PBEsol predicts that the (001) surface of Ta2WC3 (I4/mmm) (13.2 Å film) has a surface energy of 1.54 J/m2.
r2SCAN predicts that the IrPdCuGa(110) surface (F4̄3m, #216) (4.2 Å thick film) has a surface energy of 1.72 J/m2.
HSE06 gives the Mg₄ScRh₅(110) surface (P4/mmm, #123) (8.8 Å thick film) (remark: doubtful: it includes the strain energy of another functional's geometry) a surface energy of 1.70 J/m2.
HSE06 predicts that the (110) surface of RuNi2Cu2Al5 (P4/mmm) (6.3 Å film) (remark: doubtful: it includes the strain energy of another functional's geometry) has a surface energy of 1.67 J/m2.